PtPdBiO6 in P-31c, No. 163 was studied in r2SCAN meta-GGA, where its formation energy equals -0.74 eV per atom. CoYCsS3 in Cmcm, No. 63 was studied in r2SCAN meta-GGA, where its mean spins with what they induce (Co) equals 2.87 μB. Within r2SCAN+rVV10, K3WOS4H in Pmn2_1, No. 31 is found to have an energy above hull of 0.0 meV/atom, a cohesive energy of 4.18 eV/atom, a density of 3.06 g/cm³ and a formation energy with spin-orbit coupling of -1.309 eV/atom. Within r2SCAN meta-GGA, Ni2CaSb2 in P4/nmm, No. 129 is found to have a density of 6.76 g/cm³.